{"compound": "TaMoSe4", "system": "sheet", "method": "MS2", "electronic density of states near the Fermi level (within about 0.2 eV) [states/eV per atom]": 0.550}
{"compound": "Co3Fe", "space_group": "Pm-3m", "system": "on the lattice of Pt3Fe", "method": "EAM (force field)", "polycrystalline longitudinal sound velocity [km/s]": 4.176, "transverse elastic wave velocity in the polycrystal [km/s]": 2.163, "Debye temperature from elastic constants [K]": 299.7}
{"compound": "YAlO3", "space_group": "P63/mmc", "system": "on the lattice of InAlO3", "method": "HSE06@PBE", "calculated direct band gap [eV]": 6.297}
{"compound": "MgBrI", "space_group": "P3m1", "system": "+0.8% uniaxial strain along [11-20]", "method": "HSE06@PBE", "calculated direct band gap [eV]": 4.164}